Computed values

Calculations on GeSi (I4/mmm) with PET-OMAD-S (machine-learned potential) yield an atomic volume of 17.3 Å³/atom.
Calculations on As2BrClMg2S4 (Cm) with B3LYP+SOC yield an atomic volume of 25.6 Å³/atom.
Calculations on AgCa2InTe4 (I-42m) with PET-MAD-S 1.6+D3(BJ) (machine-learned potential) yield a Hill-averaged shear modulus GH of 5.04 GPa, a Hill-averaged Young's modulus of 14.42 GPa, an elastic tensor component C11 of 36.46 GPa, an elastic tensor component C12 of 33.70 GPa, an elastic tensor component C13 of 33.36 GPa and an elastic tensor component C33 of 44.40 GPa.
Calculations on CaNRhSi (P4/nmm) with DFT (LDA) yield a density of states N(E) averaged over approximately EF ± 0.2 eV of 0.162 states/eV per atom.
Calculations on Co2GaTi3 (P4/mmm) with MACE-MPA-0 (machine-learned potential) yield an elastic tensor component C44 of 52.53 GPa, a polycrystalline Poisson's ratio ν (Hill average) of 0.352, a longitudinal sound velocity vl (polycrystalline) of 5.658 km s⁻¹, a S-wave velocity of the polycrystalline material of 2.706 km s⁻¹ and a Debye temperature ΘD from the average sound velocity of 375.4 K.
Calculations on ScTiRh (P4/nmm) with BEEF-vdW yield a formation enthalpy of -0.58 eV/atom.
With B3LYP, we obtain for As2Bi4Se3 (P-3m1) a calculated band-gap energy of 1.12 eV.
Calculations on AsBaMn (P4/nmm) (on the lattice of BaMnP) with hybrid DFT (HSE06) (remark: doubtful; without LO-TO splitting) yield a top zone-centre optical mode of 279 cm⁻¹.
Calculations on HgNi (Pm-3m) (-0.75% biaxial strain in the (001) plane) with DFT (r2SCAN) yield a mass per unit volume of 14.32 g/cm³, an average distance from each atom to its closest neighbor of 2.693 Å, a shortest Hg nearest-neighbour distance of 2.693 Å, a largest Hg–ligand distance in the first coordination shell of 2.693 Å and a lattice strain perpendicular to the (001) planes of 1.413 %. In the lab, unstrained HgNi (AuCu (L1_0) type, P4/mmm) shows a density of 15.4 g/cm³ (X-ray density, X-ray diffraction).
With PET-OMat-S (machine-learned potential), we obtain for CaSbSc (P4/nmm) a lowest optical phonon frequency at Γ (imaginary shown as negative) of 81.36 cm⁻¹.
Calculations on SnPtS4 (Imma) with PET-MAD-S 1.6 (machine-learned potential) yield an atomic volume of 22.4 Å³/atom.
With rev-vdW-DF2, we obtain for ZrSSe (P3m1) an atomic volume of 23.9 Å³/atom.
With hybrid DFT (HSE06), we obtain for C4MoTi4W (Pm) a density of states N(E) averaged over approximately EF ± 0.2 eV of 0.194 states/eV per atom.
With hybrid DFT (HSE06), we obtain for BaCoPtP2 (I-4m2) a lowest optical phonon frequency at Γ (imaginary shown as negative) of 82.86 cm⁻¹.
With DFT (r2SCAN), we obtain for CdSeTeZn (P3m1) (-3% biaxial strain in the (0001) plane) a calculated band-gap energy of 0.52 eV.
Calculations on Mo3Sn (Pm-3n) (on the lattice of Mo3Al) with HISS yield a density of states N(E) averaged over approximately EF ± 0.2 eV of 0.413 states/eV per atom.
Calculations on Al3AsSb2 (P-4m2) with DFT (r2SCAN) yield an atomic volume of 27.2 Å³/atom.
Calculations on GeSe5Zn4 (I4) with DFT-PBEsol yield a lowest optical phonon frequency at Γ (imaginary shown as negative) of 70.20 cm⁻¹.
Calculations on yttrium dialuminide (YAl2) (P6/mmm) (+1% biaxial strain in the (0001) plane) with DFT-PBEsol yield a density of states N(E) averaged over approximately EF ± 0.2 eV of 0.405 states/eV per atom, an average vF of 5.730 10⁵ m/s and an average of the two in-plane principal stresses (tension taken as positive) of 1.512 GPa.
Calculations on MgHfAu2 (Fm-3m) (on the lattice of MgHfPd2) with DFT-PBEsol yield a lowest optical phonon frequency at Γ (imaginary shown as negative) of 88.74 cm⁻¹.
With BLYP, we obtain for lithium scandate (LiScO2) (I-42d) a calculated lowest direct bandgap of 4.885 eV.
Calculations on Rb2SBr4I2 (C2/m) with BEEF-vdW (remark: without LO-TO splitting) yield a top zone-centre optical mode of 264 cm⁻¹.
Calculations on hafnium germanate (HfGeO4) (C2221) with DFT-PBEsol (remark: doubtful) yield a harmonic average of the effective mass of holes over crystal directions of 2.687 m₀.
With DFT-PBEsol, we obtain for Ir2Si (P-62m) (on the lattice of Pt2Si) a lowest optical phonon frequency at Γ (imaginary shown as negative) of -77.89 cm⁻¹.
Calculations on VPdNi2Ge2 (P4mm) (at 15 GPa) with r2SCAN+SOC yield a density of states N(E) averaged over approximately EF ± 0.2 eV of 0.783 states/eV per atom.
Calculations on AsBi3Nb3Ta (Pmm2) (-1.2% uniaxial strain along [010]) with DFT-PBEsol yield an atomic volume of 21.1 Å³/atom.
Calculations on fluorite-type CoSi2 (Fm-3m) (-3% uniaxial strain along [111]) with GFN1-xTB (tight binding) yield a strain energy Es of 6.470 meV per atom and a σ (uniaxial, tension positive) of -5.158 GPa.
Calculations on NiGa2Se4 (I-4) with vdW-DF2 yield a formation enthalpy of -0.44 eV/atom.
With DFT-PBEsol, we obtain for ε-iron (remark: without LO-TO splitting) a top zone-centre optical mode of 344 cm⁻¹.
Calculations on Ag2La2O5 (C2/m) (at 4 GPa) with EV93 yield a calculated band-gap energy of 0.00 eV.
Calculations on Ag2CsKO4 (C2) with MACE-MPA-0 (machine-learned potential) yield a bulk modulus K of 23 GPa.
With AM05, we obtain for copper (Cu) (+2% uniaxial strain along [001], other dimensions held) a density of states N(E) averaged over approximately EF ± 0.2 eV of 0.299 states/eV per atom, an average vF of 10.93 10⁵ m/s, a direction-averaged Drude plasma frequency of 9.052 eV, a Drude ħω_p (ab-plane component) of 9.050 eV, an intraband plasma frequency ωp (E ∥ c) of 9.055 eV and a direction-averaged ρλ of 6.606 10⁻¹⁶ Ω m². In experiments on unstrained Cu (Fm-3m), the plasma energy is 9.3 eV (bulk, Drude parameter) and the plasma energy is 8.9 eV.